When ilmenite-type lithium niobate is calculated with r²SCAN, the shear modulus μ is 40.7 GPa and the Young's modulus is 106 GPa. Experimentally, LiNbO3 (R3c) has a shear modulus of 68 GPa and a Young's modulus of 170 GPa. When Sr2ZnWO6 in P21/c is calculated with r²SCAN, the shear modulus μ is 61 GPa and the Young's modulus is 161 GPa. We ran r²SCAN on double perovskite La2MgIrO6 and found that its shear modulus μ is 66 GPa and its Young's modulus is 174 GPa. We ran r2SCAN+U on Mn5Fe4O12 in No. 2 and found that its shear modulus μ is 59 GPa and its Young's modulus is 157 GPa.